| Compound | Space group | Functional | Result |
|---|---|---|---|
| YAg3Al2 | Cmmm | DFT (r2SCAN) | unscreened intraband plasma energy 5.37 eV; unscreened plasma energy (minimum over polarisation directions) 5.07 eV; lowest plasmon energy 11.16 eV; −ε′/ε″ (633 nm) 0.06; solar absorptance αs (opaque) 41 %; luminous transmittance T_lum for a 10 nm thin film 33 % |
| Ti2MoGe | P4/mmm | DFT (r2SCAN) | unscreened intraband plasma energy 3.86 eV; unscreened plasma energy (minimum over polarisation directions) 3.60 eV; lowest plasmon energy 19.12 eV; solar absorptance αs (opaque) 42 %; luminous transmittance T_lum for a 10 nm thin film 16 %; width of the photon-energy range with hyperbolic dispersion 0.00 eV |
| TiRhPtCu | F-43m | DFT (r2SCAN) | unscreened intraband plasma energy 3.56 eV; lowest plasmon energy 23.55 eV; solar absorptance αs (opaque) 40 %; luminous transmittance T_lum for a 10 nm thin film 15 %; average interband ε₂ between 800 and 2500 nm 49 |
| Cu6GeSi | P4/mmm | DFT (r2SCAN) | unscreened intraband plasma energy 8.05 eV; unscreened plasma energy (minimum over polarisation directions) 7.95 eV; lowest plasmon energy 17.77 eV; −ε′/ε″ (633 nm) 2.8; solar absorptance αs (opaque) 23 %; luminous transmittance T_lum for a 10 nm thin film 45 % |
| ScHf3Ge4 | Pm | DFT (r2SCAN) | unscreened intraband plasma energy 3.43 eV; unscreened plasma energy (minimum over polarisation directions) 2.68 eV; lowest plasmon energy 17.92 eV; solar absorptance αs (opaque) 47 %; luminous transmittance T_lum for a 10 nm thin film 26 %; width of the photon-energy range with hyperbolic dispersion 0.00 eV |
| Sc3Pt2Ga | P4/mmm | DFT (r2SCAN) | unscreened intraband plasma energy 4.85 eV; unscreened plasma energy (minimum over polarisation directions) 3.45 eV; lowest plasmon energy 13.06 eV; −ε′/ε″ (633 nm) 0.37; solar absorptance αs (opaque) 40 %; luminous transmittance T_lum for a 10 nm thin film 36 % |
| MgFe6P4 | P-6m2 | DFT (r2SCAN) | unscreened intraband plasma energy 1.62 eV; lowest plasmon energy 21.84 eV; solar absorptance αs (opaque) 47 %; luminous transmittance T_lum for a 10 nm thin film 25 %; average interband ε₂ between 800 and 2500 nm 39 |
| Y2ScPt2In3 | Amm2 | DFT (r2SCAN) | unscreened intraband plasma energy 3.92 eV; unscreened plasma energy (minimum over polarisation directions) 2.84 eV; lowest plasmon energy 12.52 eV; −ε′/ε″ (633 nm) 0.30; solar absorptance αs (opaque) 38 %; luminous transmittance T_lum for a 10 nm thin film 26 % |
| La3In2Ga4 | C2/m | DFT (r2SCAN) | unscreened intraband plasma energy 3.16 eV; unscreened plasma energy (minimum over polarisation directions) 2.67 eV; lowest plasmon energy 12.45 eV; solar absorptance αs (opaque) 50 %; luminous transmittance T_lum for a 10 nm thin film 28 %; width of the photon-energy range with hyperbolic dispersion 0.00 eV |
| MgHfNb2N4 | P2/m | DFT (r2SCAN) | unscreened intraband plasma energy 5.61 eV; unscreened plasma energy (minimum over polarisation directions) 3.59 eV; lowest plasmon energy 2.49 eV; width of the transparency window above the plasmon 0.00 eV; −ε′/ε″ (633 nm) 0.35; solar absorptance αs (opaque) 37 % |
| La3NiIn | C2/m | DFT (r2SCAN) | unscreened intraband plasma energy 2.24 eV; unscreened plasma energy (minimum over polarisation directions) 2.10 eV; lowest plasmon energy 11.24 eV; −ε′/ε″ (633 nm) 0.15; solar absorptance αs (opaque) 40 %; luminous transmittance T_lum for a 10 nm thin film 23 % |
| BaIrPdGe2 | I-4m2 | DFT (r2SCAN) | unscreened intraband plasma energy 3.63 eV; unscreened plasma energy (minimum over polarisation directions) 2.60 eV; lowest plasmon energy 11.95 eV; −ε′/ε″ (633 nm) 0.27; solar absorptance αs (opaque) 48 %; luminous transmittance T_lum for a 10 nm thin film 33 % |